## Al2Cu (I4/mcm, #140), Si_Cu + C_i defect complex, θ phase structure, 96-site supercell
r2SCAN results
remark: not checked against measurements; the lone Si has another site of nearly the same energy; may not be converged with the k-mesh
binding energy (of the most stable configuration found, positive if they attract): 0.009 eV

## ferroelectric o-phase (Pca21) HfO2 (001) layer between two grounded Ti-terminated TiN (111) contacts, 8 cation planes thick, rock-salt TiN strained to fit the film, abrupt single-domain model, polarization counted from cubic fluorite, with 1/2 O removed and 1/2 N added for each outermost cation at its top interface, polarized toward the top interface
TASK on r²SCAN+rVV10 geometries results
remark: not checked against measurements; a band edge is near the Fermi level in r2SCAN+rVV10, so carriers may spill into the film; electrons in the film probably pin an interface's barrier
shift of the top interface's electron barrier from the stoichiometric interface's: -1.38 eV

## gaseous La(NHMe)3⁺, doublet, rearranged, cation of: tris(methylamido)lanthanum
ωB97X-D3(BJ) results
shortest La-N distance: 2.219 Å

## the reaction SiH3CH3* → CH3* + SiH3* on Si-terminated NbSi2(10-12) precovered with 3.9 N(CH3)2 per nm², 1.53 nm² cell
harmonic transition-state theory on r²SCAN+rVV10//rev-vdW-DF2 results
remark: the same calculation in rev-vdW-DF2 missed its lab check on clean surfaces' barriers; the surface itself rearranges; the layer rearranges into a higher form than its reference, and a lower one may exist
log10 of the backward rate constant in s⁻¹ (300 °C, per site at unit coverages): -6.2
log10 of the reaction probability per collision from the gas (300 °C, if the layer doesn't block it): -19.2

## amorphous ternary oxide containing indium and gallium in a mole ratio of 3 to 1, O atom (bonded to 4 In; 3.43 Å from the defect) at an O vacancy (charge +2; the missing O was bonded to 4 In; nearest metals In at 2.1 Å, In at 2.2 Å, In at 2.4 Å, In at 2.6 Å and In at 3.5 Å)
r2SCAN results
remark: such values missed their lab check; a learned potential made the glass; the structure isn't a minimum in HSE06
quadrupole coupling C_Q of ¹⁷O: -2.30 MHz
field-gradient asymmetry η: 0.50

## amorphous ternary oxide containing indium and zinc in a mole ratio of 5 to 1, O atom (bonded to 3 In; 3.26 Å from the defect) at two interstitial H from a split H2 (charge 0; as one H on metal and a hydroxyl; the metals nearest to either H are In at 1.8 Å, Zn at 2.3 Å, Zn at 2.4 Å, In at 2.8 Å and In at 2.8 Å)
HSE06 on r²SCAN geometries results
remark: such values missed their lab check; a learned potential made the glass
quadrupole coupling C_Q of ¹⁷O: 3.60 MHz

## amorphous ternary oxide containing indium and zinc in a mole ratio of 1 to 1, O atom (neighbours Zn at 1.93 Å (which has 4 O), Zn at 1.97 Å (4 O), In at 2.11 Å (6 O), Zn at 2.11 Å (4 O)), defect-free, quenched sample 5, 1 eV broadening, energy scale calibrated to ZnO's measured peak
r²SCAN with half a core hole results
remark: such values missed their lab check; a learned potential made the glass
onset of the O K-edge absorption (where the cross-section reaches 0.25 Mb): 532.02 eV
centroid of the O K-edge absorption (over 528 to 548 eV): 538.64 eV
peak energy of the O K-edge absorption (1st of 2 peaks): 536.6 eV
peak energy of the O K-edge absorption (2nd of 2 peaks): 538.3 eV

## bare (-111) surface of monoclinic HfO2, Si atom (bonded to 2 H and 2 N, and to O of the surface) of intact adsorbed SiH2(NHtBu)2, coverage 0.76 per nm²
HSE06 ΔSCF on r²SCAN+rVV10 geometries results
remark: not checked against measurements; at best metastable, as a reacted form is lower
core-level Si 2p3/2 binding-energy shift (relative to Si bonded to 2 H and 2 N in gaseous SiH2(NHtBu)2): 0.59 eV

## bare (100)-oriented germanium surface with asymmetric dimers in a primitive (2×2) pattern, Ga atom (in C4H10Ga; bonded to 2 C, and to 2 Ge of the surface) of reacted GaEt3 (split into C4H10Ga (on Ge) and C2H5 (on Ge)), coverage 0.78 per nm²
r²SCAN ΔSCF on r²SCAN+rVV10 geometries results
remark: its lab check passed, but had no case like this; its calibration, in a metal, may not carry over; other products may be lower
core-level Ga 2p3/2 binding energy (from the vacuum level of the adsorbate-free surface, calibrated to one measured line): 1120.96 eV

## amorphous In-Ga-Zn-O (In:Ga:Zn = 5:1:6), O atom (bonded to 2 In and 3 Zn; to 2 In and 2 Zn without the defect; 3.99 Å from the defect) at an O vacancy (charge 0; the missing O was bonded to 1 In, 1 Ga and 2 Zn; nearest metals Ga at 1.4 Å, Zn at 1.6 Å, Zn at 1.7 Å, In at 2.7 Å and Zn at 3.3 Å)
r2SCAN results
remark: such values missed their lab check; a learned potential made the glass
quadrupole coupling C_Q of ¹⁷O: -3.64 MHz
field-gradient asymmetry η: 0.34

## interstitial O near the interface of amorphous Al2O3 on bixbyite In2O3(001), 0.0 Å into the amorphous Al2O3 from interface 2, bonded to 1 Al + 1 In + 1 O at charge +2, bonded to 4 In at charge -2
HISS results
remark: one site in one model; the defect moves or rebonds away from this site; its depth differs with its charge; the same calculation in HSE06 missed its lab check
transition level above valence band of bixbyite In2O3 (0/-2): 3.14 eV

## HfN (Fm-3m, #225), (111)-oriented surface, 15.7 Å slab, with a stepped cut in a cell of 3.20 × 5.54 Å
r2SCAN results
remark: r2SCAN probably overstates the clean faces' magnetism
work function: 4.81 eV
experimental value: HfN (Fm-3m): work function 3.7 eV

## monoclinic ZrO2, indium-for-zirconium substitution, charge 0, spin 1/2, about C1 symmetry, nucleus: Zr with 7 O at 2.06 to 2.28 Å, 2.13 Å from the atom with the most spin
r²SCAN on HSE06 geometries results
remark: a lower, rearranged state exists; the isotropic part lacks core polarization; in a test radical the isotropic part was over 25% off the all-electron value
axial ⁹¹Zr hyperfine coupling b (A∥ = a + 2b): 0.40 MHz

## C2H2* → CHC* + H* on the Al-terminated NiAl(100) surface
optB88-vdW//rev-vdW-DF2 results
remark: not checked against measurements
reaction energy (each species adsorbed separately): 0.50 eV

## rearranged bare C54-TiSi2(001) carrying 5.1 adsorbed S per nm², 1.57 nm² cell
rev-vdW-DF2//r²SCAN+rVV10 results
remark: a rebuilt layer, which a real surface needn't reach
work function: 4.74 eV
change in work function from the unmodified surface: 0.15 eV

## an O vacancy with 2 N in place of 2 O beside it near the interface of amorphous La2O3 on amorphous SiO2, 0.5 Å into the amorphous La2O3 from interface 1
HSE06 results
remark: one site in one model
net spin moment (charge state -2): 0.00 μB

## Ti–O bond cleavage in the titanium silicate cluster model Ti(OSiH3)2(OH)–OSiH3 by aqueous H2O2 with the reagent's O–O bond left intact, 3 further explicit waters, etchant at 1 mol/L, a path on which the metal first binds the new group
ωB97M-V/C-PCM//B3LYP-D4 results
remark: this method missed its lab check; includes the metal's uptake of water; the metal may hold too few waters; forms with a further bridge, which can be much lower, were left out
Gibbs energy of the third intermediate relative to the separated reactants (with the bond whole and a new group other than water on the metal, 25 °C): 21.6 kJ/mol
Gibbs energy of the fourth intermediate relative to the separated reactants (with the bond whole and a new group other than water on the metal, 25 °C): 9.0 kJ/mol
Gibbs energy of the fifth intermediate relative to the separated reactants (with the bond whole and a new group other than water on the metal, 25 °C): 1.7 kJ/mol
Gibbs energy of the fifth transition state relative to the separated reactants (Ti-O breaks, 25 °C): 15.8 kJ/mol
Gibbs energy of the product complex relative to the separated reactants (25 °C): 7.7 kJ/mol

## aqueous conversion of [Cr(NO3)(OH)(H2O)4]⁺ (octahedral, quartet, ligand bound by 1 O) to [Cr(NO3)(OH)(H2O)3]⁺ (octahedral, quartet, ligand bound by 2 O), balanced by liquid water; ligand, in any protonation state: nitrate
LC-ωPBE-D3(BJ)/SMD//B3LYP-D4 with no outer waters results
remark: not checked against measurements; a structure keeps a stray imaginary mode
standard Gibbs energy change at 25 °C: 12.6 kJ/mol

## ideal fcc Cu crystal, pulled normal to (-1-15) at 0 K with the lateral lattice held and no shear, in its smallest cell, which allows no slip, tension positive
PBEsol results
normal stress (at 34.5% strain): 25.6 GPa
normal stress (at 35.25% strain): 25.6 GPa
normal stress (at 36% strain): 25.6 GPa
normal stress (at 39% strain): 25.4 GPa
normal stress (at 42% strain): 25.1 GPa

## Re (P6_3/mmc, #194), beryllium impurity atoms dissolved
r2SCAN results
remark: this method missed its lab check on differences between solutes
equilibrium activation energy of diffusion by vacancies, from its most stable site: 4.64 eV

## Mn substituting for Ti at the coincidence interface of C54 TiSi2(001) with Ti-terminated TiN(111), one solute atom per 1.38 nm², matched at 7:19 surface cells, rotated by 4.2°, TiN strained by -3.1% and -3.6%, with a the shortest axis and c the longest
r2SCAN results
remark: this method missed its lab check; an idealized interface, with no sites tried inside the TiN; the host has moments that may be an artifact; the interface was relaxed in a higher electronic state; the conductor would break within itself first
Rice-Wang change in the work of separation per solute atom (negative if embrittling) (solute on the TiN fracture surface): 1.19 eV
change in the work of separation per area (solute on the TiN fracture surface): 0.14 J/m²

## Si2N2O (Cmc2_1, #36), fluorine-for-oxygen substitution adjacent to a phosphorus-for-silicon substitution, charge -1, spin 1/2, about C1 symmetry, nucleus: O with 2 Si at 1.59 to 1.62 Å, 2.84 Å from the atom with the most spin
HSE06 results
remark: this charge is never the stable one
isotropic ¹⁷O hyperfine coupling a: -26.7 MHz
axial ¹⁷O hyperfine coupling b (A∥ = a + 2b): -6.18 MHz
quadrupole coupling eQVzz/h of ¹⁷O: -5.39 MHz
field-gradient asymmetry η: 0.40
net spin on the atom (in its Voronoi cell): 0.048 electrons
net s spin on the atom (in its PAW sphere): 0.003 electrons

## bare (0001) surface of α-Al2O3, band of the antisymmetric N-C stretch of CH3 bonded to N (one mode per cell) at the reacting site after the step SiMe3(NMe2) → SiMe3* + NMe2*, 1.4 nm² cell
rev-vdW-DF2 results
remark: other bonds also changed, which the equation doesn't show; the product may have lower forms
mean length of the stretching bonds: 1.449 Å

## SiHCl3* dissociating to SiCl3* + H* on Co/Si-terminated CoSi(100) at 3.2 Me-amd/nm², 1.56 nm² cell, Me-amd: N,N'-dimethylacetamidinate
optB88-vdW//rev-vdW-DF2 results
remark: the same calculation in rev-vdW-DF2 missed its lab check on clean surfaces' barriers; the layer has a lower arrangement that the search missed; a lower path may have been missed; the saddle is mainly another motion than the bond's breaking
activation barrier from the adsorbed reactant: 0.72 eV
energy of the transition state relative to the gas-phase reactant: -0.01 eV

## WSi2 (I4/mmm, #139), interstitial iridium diffusion
optB86b-vdW on r²SCAN geometries results
remark: not checked against measurements; may not be converged with the cell's size
solution energy at the highest saddle (against bulk Ir): 7.57 eV

## clean Cu2O(111) surface, F atom (bonded to Cu of the surface) of reacted HF (split into F (on Cu) and H (on O)), coverage 0.81 per nm²
HSE06 ΔSCF on r²SCAN+rVV10 geometries results
remark: not checked against measurements; another termination may be more stable; the surface is metastable, as it has a lower form; includes a rearrangement of the slab; other products may be lower
core-level F 1s binding-energy shift (relative to F bonded to H in gaseous HF): -6.47 eV

## amorphous In-Ga-Zn-O (In:Ga:Zn = 3:1:2), Zn atom (bonded to 5 O; 2.99 Å from the defect) at an O vacancy with one H 3.6 Å away (charge -1; as H on metal; the missing O was bonded to 3 In and 1 Ga; the metals nearest to the vacant site are Zn at 1.5 Å, Ga at 1.6 Å, In at 2.5 Å, Zn at 2.8 Å and Zn at 3.5 Å)
HSE06 on r²SCAN geometries results
remark: such values missed their lab check; a learned potential made the glass; it may ionize in a larger cell; metals trap two of the electrons, and in HSE06 such forms are almost never as stable as charge +1
quadrupole coupling C_Q of ⁶⁷Zn: -18.0 MHz

## isolated TiO2(101) slab of 6 cation layers cleaved from bulk anatase (I41/amd), 2×1 cell, bare, doped with 1 Si for Ti per 39 Å² cell, dopants in the outermost cation layer
r²SCAN on r²SCAN+rVV10 geometries results
remark: the same calculation in r2SCAN+rVV10 missed its lab check
segregation energy from the film's middle (negative if favorable): 0.034 eV per Si

## Al3Ta (I4/mmm, #139), D022 structure, in uniaxial strain normal to (001), lateral lattice held
r2SCAN results
distance between the Ta-Al neighbours that the load stretches most (at 15% tensile strain): 3.105 Å

## amorphous Ga-Zn oxide (Ga:Zn = 1:5), O atom (neighbours Ga at 1.81 Å (which has 4 O), Zn at 1.96 Å (4 O), Zn at 2.08 Å (5 O)), defect-free, quenched sample 6, rearranged to a lower form, 1 eV broadening, energy scale calibrated to ZnO's measured peak
r²SCAN with a full core hole results
remark: such values missed their lab check; a learned potential made the glass
onset of the O K-edge absorption (where the cross-section reaches 0.25 Mb): 531.98 eV
centroid of the O K-edge absorption (over 528 to 548 eV): 538.39 eV
peak energy of the O K-edge absorption (1st of 2 peaks): 534.4 eV
peak energy of the O K-edge absorption (2nd of 2 peaks): 541.0 eV

## gas-phase reaction Hf(CH3)2Cp2 + SiCl(OSiH3)3 → Hf(CH3)Cp2Cl + Si(CH3)(OSiH3)3, second reactant: a molecular model of a chloride; surface modeled: silica
transition-state theory with Eckart tunneling on PW6B95-D3(BJ)//ωB97X-D3(BJ) results
remark: not checked against measurements; part of the path wasn't followed, so the barrier may be higher
log10 of the rate constant in cm³ molecule⁻¹ s⁻¹ (100 °C, high-pressure limit): -32.5
log10 of the rate constant in cm³ molecule⁻¹ s⁻¹ (200 °C, high-pressure limit): -29.4
log10 of the rate constant in cm³ molecule⁻¹ s⁻¹ (300 °C, high-pressure limit): -27.4
log10 of the rate constant in cm³ molecule⁻¹ s⁻¹ (400 °C, high-pressure limit): -25.9

## amorphous In-Ga oxide (In:Ga = 1:5), O atom (bonded to 2 In and 1 Ga; 2.78 Å from the defect) at an O vacancy holding one H (charge +1; as H on metal; the missing O was bonded to 1 In and 2 Ga; nearest metals Ga at 1.9 Å, Ga at 2.1 Å, In at 2.2 Å, Ga at 3.6 Å and Ga at 3.6 Å)
r2SCAN results
remark: such values missed their lab check; a learned potential made the glass
quadrupole coupling C_Q of ¹⁷O: -5.44 MHz
field-gradient asymmetry η: 0.48